formula  space group  theory  remark  formation energy [eV per atom]
TiV3Pb2Ge2  P3m1, #156  PBEsol  -  0.09
Fe2RhCo2NiGa2  P-4m2, #115  vdW-DF-cx  doubtful: it includes the strain energy of another functional's geometry  -0.21
Ruddlesden-Popper K3Zn2F7  -  PET-MAD-S 1.6 (machine-learned potential)  -  -2.89
CoRhAs2  P2_1/m, #11  HSE06  -  -0.39